| Compound | Symmetry | Functional | Result |
|---|---|---|---|
| Ca2FeH6 | Fm-3m | PBEsol | atomic volume 9.2 Å³/atom |
| K2BrCl | Cmmm, No. 65 | PBEsol | ρ 1.702 g/cm^3; mean nearest-neighbour distance 3.046 Å; unit-cell edge length a 11.82 Å; lattice parameter b 12.32 Å; unit-cell edge length c 5.186 Å; average distance from the K site to its 4 nearest neighbors 3.088 Å |